Simulation summary

* AgAuS (Ima2): rev-vdW-DF2 onset of strong absorption (10 per μm) 1.498 eV, reflectance at 589 nm 33.41 %, refractive index at 589 nm 3.432, extinction coefficient at 589 nm 0.986, refractive index at 193 nm 1.611, extinction coefficient at 193 nm 1.606
* W3Zn3O8 (R-3m): r2SCAN formation energy -1.64 eV per atom